DFT results

Within r2SCAN, HfGeSi<sub>2</sub>O<sub>8</sub> in #21 is found to have a HfSiO<sub>4</sub>–GeSiO<sub>4</sub> mixing energy (I-4m2 endmembers as reference) of 38.60 meV per atom.
Within PW91, a neutral Cd vacancy (site 5 of 6) in Cd3S2Se in Cm (36-atom cell) (remark: doubtful) is found to have a net spin magnetic moment per cell of 0.316 μB and a largest single-site spin moment (m<sub>max</sub>) of 0.061 μB.
Within PBEsol, La2Y2Sc3AlO12 in P-4 (remark: doubtful) is found to have a hole effective mass m<sub>h</sub>* harmonically averaged over directions of 1.003 m_e.
CoPd2Ni in Pmm2 was studied in MACE-MPA-0 (machine-learned potential) (remark: without LO-TO splitting), where its top zone-centre optical mode equals 222 cm^-1.